Computed values

Compound, System, Theory, Remark, "Solute binding energy at the most stable site relative to a substitutional site in bulk WSi2, negative if bound [eV]"
substitutional Si on W sites at the (114)[1-10] symmetric tilt grain boundary of C11b-WSi2, antisite atoms at a planar density of 1 per 0.82 nm², RPBE, not checked against measurements; the antisite atom relaxes over 1 Å off that site, -2.56